When Be on Al's site next to C on N's site in wurtzite AlN (P63mc) (charge 0, atom: Al with 3 N at 1.87 to 1.92 Å and 1 C at 1.93 Å, 1.9 Å from the defect) is calculated with r²SCAN ΔSCF (remark: such values missed their lab check, which had only other elements), the Al 2p core-level shift (CLS) referenced to the ideal bulk crystal is -0.47 eV, the initial-state Al 2p binding-energy shift with respect to the pristine crystal is -0.35 eV and the final-state contribution to the Al 2p core-level shift relative to the perfect crystal is -0.12 eV.
We ran rev-vdW-DF2 on Al(iPrNC(CH3)NiPr)(CH₃) on Al-terminated Ni₂Al₃(101̄1) (iPr-amd: N,N'-diisopropylacetamidinate) and found that its shortest bond between an Al atom of the adsorbate and an Al atom of the surface is 2.54 Å, its nearest surface Al distance from adsorbate C is 2.07 Å, its nearest surface Al distance from adsorbate N is 2.02 Å, its longest Al–C bond in the adsorbed species is 2.52 Å, its longest C–C bond in the adsorbed species is 1.53 Å and its aluminum–nitrogen bond length in the adsorbate is 1.98 Å.
We ran optB88-vdW//rev-vdW-DF2 on H adsorbed on the Si-terminated (112) surface of tetragonal MoSi₂ with 7.3 preadsorbed O atoms per nm² (1.24 nm² cell) (remark: the same calculation in rev-vdW-DF2 missed its lab check on clean surfaces; the surface itself rearranges; the layer rearranges into a lower form than its reference; may include a further rebuilding of the surface) and found that its formation energy referenced to gas-phase H₂ is 0.12 eV and its change in adsorption energy relative to the clean surface (positive = weaker binding) is 0.66 eV.
When H₃PO₄-mediated Si–O bond scission in the SiO₂ model cluster SiF₃-OSiF₃ in water (3 further explicit waters, etchant at 1 mol/L, an alternative to the lowest path found, associative path) is calculated with ωB97M-V/C-PCM//B3LYP-D4 (remark: this method missed its lab check), the Gibbs free energy of activation ΔG‡ at 25 °C for the greatest climb from the reactants or any previously reached minimum is 51.3 kJ/mol.
We ran rev-vdW-DF2 on the band of the antisymmetric W-F stretch of F bonded to Mo and W (the lower in wavenumber of 2 such; one mode per cell) at the reacting site before the step WF4* → WF3* + F* (earlier: WF6 dissociates at its bond to F, then the fragment gives F to the face) on clean (110) surface of molybdenum (1.1 nm² cell) (remark: such values missed their lab check in r2SCAN+rVV10) and found that its harmonic vibrational wavenumber ν̃ is 475 cm⁻¹.
When the reaction LaCl3* + CO(g) → LaCl3(CO)* at a top La atom (originally bonded to 6 O) on bare (0001) surface of hexagonal La₂O₃ (1.20 nm² cell) is calculated with ωB97M-V//r²SCAN+rVV10 (remark: not checked against measurements; a state may be metastable), the reaction energy for uptake of the ligand is 0.00 eV.
When the reaction Cu(iPr-amd)* → Cu* + iPr-amd* on Al-terminated θ-CuAl2(001) precovered with 0.5 iPr-amd per nm² (1.83 nm² cell, iPr-amd: N,N'-diisopropylacetamidinate) is calculated with harmonic transition-state theory on optB88-vdW//rev-vdW-DF2 (remark: the same calculation in rev-vdW-DF2 missed its lab check on clean surfaces' barriers; the surface itself rearranges; the barrier may be far too high, as the top wasn't joined to the reactant; no saddle, as the path falls straight to the products; may be too fast, as any rise to the separated fragments isn't counted), the lg(k_fwd/s⁻¹) at 200 °C is 8.5, the lg(k_fwd/s⁻¹) at 300 °C is 9.1, the lg(k_fwd/s⁻¹) at 400 °C is 9.5 and the log10 of the reactive uptake coefficient at 300 °C, excluding site blocking by the layer is 0.0.
We ran HISS on interstitial O near the monoclinic HfO₂(001)/amorphous SiO₂ interface (0.1 Å into the monoclinic HfO2 from interface 1, bonded to 1 O at charge +2, bonded to 2 Si at charge -2, Fermi level at the VBM of monoclinic HfO2, against O2 molecules) (remark: one site in one model; its depth differs with its charge; not checked against measurements) and found that its formation energy (q = +1) is -0.77 eV.
We ran DFT-HSE06 on Te vacancy filled by CH₃ in a freestanding 2H-MoTe₂ monolayer (remark: the same atoms are lower as another defect; a lower bound, as the guest's own compounds aren't counted; not checked against measurements) and found that its zero-charge formation energy under molybdenum-rich conditions, with carbon from graphite and hydrogen from H₂ gas is 1.75 eV and its zero-charge formation energy under tellurium-rich conditions, with carbon from graphite and hydrogen from H₂ gas is 2.25 eV.
We ran HSE06 ΔSCF on r²SCAN+rVV10 geometries on a C atom (in C4H10AlO3; bonded to 3 H and C; one of 2 alike) of the adsorbed product of the step O-AlEt2* + O3 → O-AlEt(OOOEt)* (earlier: AlEt3 monomer binds at O-H and loses Et as C2H6) on α-cristobalite SiO₂(101) slab with single (Q3) silanols at a coverage of 4.9 nm⁻² (coverage 0.61 per nm²) (remark: its lab check passed, but had no case like this; the product may have lower forms) and found that its binding energy Eb of the carbon 1s level with respect to the vacuum level of the surface without adsorbates (calibrated to one measured line) is 289.93 eV.
When a Zn atom (with a share of the trapped electrons; neighbours O at 1.99, 2.01 and 2.09 Å; nearest metal Ga at 2.40 Å; 1.73 Å from the defect) at an O vacancy (charge 0; the missing O was bonded to 1 Ga and 3 Zn; nearest metals Ga at 1.4 Å, Zn at 1.7 Å, Zn at 2.0 Å, Zn at 2.3 Å and Zn at 3.4 Å) in amorphous Ga-Zn oxide (Ga:Zn = 1:5) is calculated with DFT-r2SCAN (remark: not checked against measurements; a learned potential made the glass; with the core hole its sign may differ), the initial-state ΔBE(Zn 1s) vs. the Zn mean in the defect-free film is 0.74 eV and the initial-state Zn 1s core-level binding energy shift relative to the same atom in the defect-free structure is 0.86 eV.
When a Zn atom (neighbours O at 1.94, 1.98 and 2.14 Å; H at 1.62 Å; nearest metal Zn at 2.93 Å; 1.62 Å from the defect) at an O vacancy holding one H (charge -1; as H on metal; the missing O was bonded to 1 Ga and 2 Zn; nearest metals Ga at 1.6 Å, Zn at 1.7 Å, Zn at 2.3 Å, Zn at 3.1 Å and Zn at 3.2 Å) in non-crystalline In–Ga–Zn oxide with [In]:[Ga]:[Zn] = 1:1:4 is calculated with DFT-r2SCAN (remark: such values missed their lab check; a learned potential made the glass; metals trap two of the electrons, and in HSE06 such forms are almost never as stable as charge +1), the ⁶⁷Zn NQCC (C_Q) is 20.5 MHz and the EFG asymmetry parameter η is 0.45.
We ran LDA on r²SCAN+rVV10 geometries on an MFM capacitor at V = 0 (film: Pca21 Hf₀.₅Zr₀.₅O₂ (001), both electrodes: WN (0001) with W termination) (8 cation planes thick, ordered alloy, NiAs-type WN strained to fit the film, abrupt single-domain model, polarization counted from cubic fluorite) (remark: not checked against measurements; the electrode is strained by up to 7.2%; sensitive to spin) and found that its out-of-plane internal field E_int in the film (positive if parallel to the polarization) is 0.8 MV/cm.
We ran PBEsol (partly with r²SCAN force constants) + T-matrix and Boltzmann transport on Li on In's site in ZnInGaO4 (R3m) (ordered model, charge -2, no free-carrier scattering, 1e20 defects/cm³) (remark: the same calculation in r2SCAN missed its lab check on dopants that give free carriers; the defect's scattering is probably a little low; the real, disordered material conducts heat much less well; rough, as an atom is too loosely held to be harmonic) and found that its average phonon-defect scattering rate at 0.5 THz due to force-constant changes only is 0.075 ns⁻¹ and its average phonon-defect scattering rate at 1.5 THz due to force-constant changes only is 39 ns⁻¹.
When Rh on W's site in WO3 (P21/c) is calculated with DD-RSH-CAM, the nearest-neighbor Rh-O distance (charge state -1) is 1.75 Å, the magnitude of the Rh displacement from its lattice site for defect charge -1 is 0.24 Å, the nearest-neighbor Rh-O distance (charge state -2) is 1.89 Å, the magnitude of the Rh displacement from its lattice site for defect charge -2 is 0.23 Å, the nearest-neighbor Rh-O distance (charge state -3) is 1.94 Å and the magnitude of the Rh displacement from its lattice site for defect charge -3 is 0.18 Å.
When gaseous MoOCl(NH2) (name: amidochlorooxomolybdenum) is calculated with G0W0@ωB97X-D3(BJ)//ωB97X-D3(BJ) (remark: not checked against measurements; a ground state's spin is unsure), the EB of occupied level 1 (numbered from the HOMO, degenerate levels grouped) is 8.4 eV, the EB of occupied level 2 (numbered from the HOMO, degenerate levels grouped) is 9.2 eV, the EB of occupied level 3 (numbered from the HOMO, degenerate levels grouped) is 10.7 eV, the EB of occupied level 4 (numbered from the HOMO, degenerate levels grouped) is 11.2 eV, the EB of occupied level 5 (numbered from the HOMO, degenerate levels grouped) is 11.6 eV and the EB of occupied level 6 (numbered from the HOMO, degenerate levels grouped) is 11.6 eV.
When a substitutional Be atom (Be_Si) in diamond cubic elemental silicon (Fd3̄m, cubic) (charge -1, spin 1/2, about Cs symmetry, nucleus: Si with 1 Be at 2.21 Å and 3 Si at 2.35 to 2.38 Å, 3.64 Å from the atom with the most spin, mean of 2 alike) is calculated with DD-PBE0 on HSE06 geometries (remark: probably depends on the cell's size), the site spin magnetisation (Voronoi-cell integration) is 0.026 electrons.
We ran DFT-HSE06 on the Hf–Zn complex (Hf_Ga–Zn_Ga) in β-gallium sesquioxide (in its lowest form at each charge) (remark: the supercell may bias an open shell's anisotropy; its two charges lie on unlike sites or axes; not checked against measurements) and found that its (+1/0) charge transition level above the VBM at -1.5% hydrostatic volume change is 0.595 eV, its (+1/0) charge transition level above the VBM at +1.5% hydrostatic volume change is 0.601 eV, its thermodynamic transition level ε(+1/0) relative to the valence band maximum under -2% biaxial strain in the (001) plane is 0.495 eV, its thermodynamic transition level ε(+1/0) relative to the valence band maximum under +2% biaxial strain in the (001) plane is 0.625 eV, its defect level E(+1/0) − Ev, uniaxially stressed along [100] to -1% strain is 0.563 eV and its defect level E(+1/0) − Ev, uniaxially stressed along [100] to +1% strain is 0.632 eV.
When OCCH₂CC(O)O* → CCH₂CC(O)O* + O* on Ir(100) is calculated with optB88-vdW//rev-vdW-DF2 (remark: the same calculation in rev-vdW-DF2 missed its lab check), the forward activation barrier from the adsorbed reactant is 1.07 eV.
We ran ωB97M-V//r²SCAN+rVV10 on the ligand transfer O* + BBr3 → O-BBr2* + Br*, which hands Br to a top Zr atom (originally bonded to 6 O) on clean (1̄11)-oriented slab of monoclinic ZrO₂ (1.33 nm² cell) (remark: not checked against measurements) and found that its adsorption energy before reaction (negative if bound) is -3.27 eV.
We ran DLPNO-CCSD(T)/CBS//B3LYP-D4 plus ωB97M-V/SMD solvation on F⁻ attack on SiH₃-OH with Si–O bond breaking in aqueous medium (3 further explicit waters, etchant at 1 mol/L, associative path) (remark: this method missed its lab check) and found that its Gibbs free energy of the product complex relative to the separated reactants at 25 °C is 82.6 kJ/mol.
We ran rev-vdW-DF2//r²SCAN+rVV10 on the reaction 1/2 Cl2(g) → Cl(surface) on In₀.₅Ga₀.₅As(110) + 8.2 Cl/nm² (adsorbed on the bare surface) (1.46 nm² cell) (remark: r2SCAN+rVV10 missed its lab check on metals; a rebuilt layer, which a real surface needn't reach; the alloy is an ordered stand-in) and found that its mean energy of reaction for building up this coverage from zero is -1.66 eV and its mean ΔE_rxn from 5.5 nm⁻² up to this coverage is -1.44 eV.
When Beᵢ diffusion in Zr (zirconium) (P6₃/mmc, hexagonal) is calculated with DFT-r2SCAN, the magnetic moment of Be in the lowest-energy state is 0 μ_B, the relaxation volume in the lowest-energy state is 11.4 Å3 and the nearest beryllium-zirconium separation in the lowest-energy state is 2.39 Å.
When an O atom (in a molecule with no bond to the surface; bonded to C and Si; one of 4 alike) of intact adsorbed Si(OEt)4 on β-Si₃N₄ (0001) with surface densities of 6.0 nm⁻² for NH₂ and 6.0 nm⁻² for NH (coverage 0.67 per nm²) is calculated with r²SCAN ΔSCF on r²SCAN+rVV10 geometries (remark: its lab check passed, but had no case like this), the binding energy Eb of the oxygen 1s level with respect to the vacuum level of the surface without adsorbates (calibrated to one measured line) is 537.05 eV.